First-principles data

crystal  symmetry  functional  volume [Å³ per atom]
ScBi2Se2S2Cl  No. 8  DFT-PBEsol  23.6
Pd5CuIn4  No. 123  DFT-PBEsol  16.3